First-principles data

rhombohedral titanous fluoride | r2SCAN meta-GGA | formation energy per atom: -3.6 eV per atom; vs expt.: formation enthalpy -1435.5 kJ/mol, or -3.7195 eV/atom (298.15 K)
CsTa3O6(SeO3)2 (P-3m1) | r²SCAN, corrected for spin-orbit coupling | formation energy per atom: -2.3 eV per atom
CsSbS2 (No. 14) | r²SCANh | formation energy per atom: -0.9 eV per atom
TlAgSe2 (P-31m) | SCAN | formation energy per atom: 0.1 eV per atom